First-principles data

formula  system  theory  remark  result
the reaction SiBr3CH3* → SiBr2CH3* + Br* on Mo/Si-terminated tetragonal MoSi2(110)  -  harmonic transition-state theory on optB88-vdW//rev-vdW-DF2  the same calculation in rev-vdW-DF2 missed its lab check on barriers; further bonds break past the saddle  log10 of the forward rate constant in s⁻¹ (200 °C) 8.4; log10 of the forward rate constant in s⁻¹ (300 °C) 9.2; log10 of the forward rate constant in s⁻¹ (400 °C) 9.7; log10 of the backward rate constant in s⁻¹ (300 °C, per site at unit coverages) 4.7; log10 of the reaction probability per collision from the gas (300 °C) 0.0
NH2 on unterminated 4H-SiC(11-20)  intact molecule, surface coverage 0.93 nm^-2  HSE06-D3//r²SCAN+rVV10  the same calculation in r2SCAN+rVV10 missed its lab check  adsorption energy (negative if bound) -3.42 eV